{"compound": "2H-AlN", "system": "pair made of a missing nitrogen atom and a zirconium-on-aluminum substitution (v_N–Zr_Al), charge -2", "method": "r²SCAN", "remark": "the vacancy's electrons may be shared out unevenly", "Bader partial charge q on one aluminum atom lying 2.1 Å from the defect center [e]": 1.50, "average partial charge from Bader analysis of 2 aluminum atoms 2.2 Å away from the defect center [e]": 1.48, "Bader partial charge q on one nitrogen atom lying 2.6 Å from the defect center [e]": -2.30, "average partial charge from Bader analysis of 2 nitrogen atoms 2.7 Å away from the defect center [e]": -2.28, "Bader partial charge q on one aluminum atom lying 2.8 Å from the defect center [e]": 2.38, "Bader partial charge q on one nitrogen atom lying 2.9 Å from the defect center [e]": -2.42}